Computed values

1. silicon in place of an tantalum atom in amorphous Ni₅₀Ta₅₀, site-averaged: PBEsol on r2SCAN geometries (remark: the same calculation in r2SCAN missed its lab check; a learned potential made the glass; some hops differ from the host atom's; only 2 sites gave a value; sites were chosen for an easy hop of the host's atom) difference in vacancy-mediated diffusion activation energy from Ta self-diffusion, taken as barrier difference less vacancy binding energy 0.52 eV
2. phosphorus in place of an tantalum atom in amorphous Cu₅₀Ta₅₀, site-averaged: PBEsol on r2SCAN geometries (remark: the same calculation in r2SCAN missed its lab check; a learned potential made the glass; some hops differ from the host atom's; only 1 site gave a value; sites were chosen for an easy hop of the host's atom) difference in vacancy-mediated diffusion activation energy from Ta self-diffusion, taken as barrier difference less vacancy binding energy 0.50 eV
3. Au on Ta's site in amorphous Ir45Ta55, mean over sites: r2SCAN meta-GGA (remark: this method missed its lab check; a learned potential made the glass; only 1 site gave a value; sites were chosen for an easy hop of the host's atom) difference in vacancy-mediated diffusion activation energy from Ta self-diffusion, taken as barrier difference less vacancy binding energy -0.63 eV